DFT results

Crystal	Method	Bulk modulus K [GPa]	measured
pyrope (Al2Mg3O12Si3)	PBE0	173	bulk modulus = 176.6 GPa (pyrope, 298 K, adiabatic, Voigt-Reuss-Hill average)
langasite-type Ca3Ga3O14Si2Ta	PBE0	109	-